Computed values

r2SCAN+D3(BJ) predicts that rock-salt vanadium(III) nitride has a density of states within about 0.4 eV of the Fermi energy of 0.849 states/eV per atom.